Computed values

According to HSE06, the neutral V_{Pb} defect (site 1 of 3) in trigonal lead zirconium titanium oxide (Pb3Zr2TiO9) (space group P3m1) (30-atom cell, from the pure elements) (remark: doubtful: it includes the strain energy of another functional's geometry) has a ΔEf of 5.9 eV.